According to r²SCAN, neutral V(Al) in Al2 S4 Zn1 (Fd-3m) (under aluminum-rich conditions) has a unrelaxed formation energy of 7.31 eV and a change of net moment of 1 μB.

At the r²SCAN level, neutral V(Cu) in Cu1 In1 La1 (P-62m) (2d (1/3, 2/3, z) with z = 0.5, Cu-rich chemical potentials) shows a unrelaxed formation energy of 0.48 eV.

At the r²SCAN level, neutral V(Sc) in Ge2 Sc1 (Cmcm) (under scandium-rich conditions) shows a unrelaxed formation energy of 4.10 eV and a change of net moment of 0.0 μB.

At the r²SCAN+rVV10 level, neutral V(P) in ordered AlSb0.5P0.5 (I-42d) (under phosphorus-rich conditions) shows a unrelaxed formation energy of 4.78 eV and a change of net moment of 1 μB.